| Compound | Symmetry | Case | Functional | Remark | Formation energy with the Fermi level at midgap [eV] |
|---|---|---|---|---|---|
| ThNI | P4/nmm | interstitial Th, in the growth that favours it most | r2SCAN+rVV10 with HSE06 band edges | - | 4.18 |
| TbSF | P4/nmm | F self-interstitial, under the most favorable growth conditions for the defect | r2SCAN with HSE06 band edges | - | 2.61 |
| Mg2Cd3TeS4 | I-4m2 | F on S's site, site 4f at 0 0.5 0.64, in the growth that favours it most | r2SCAN+rVV10 with HSE06 band edges | - | 1.47 |
| V2O11Se2 | C2/c | S replacing O, at (0.1, 0.11, 0.62), Wyckoff 8f, μi from equilibrium with the crystal's decomposition phases | r2SCAN with HSE06 band edges | further charges may be stable | 5.08 |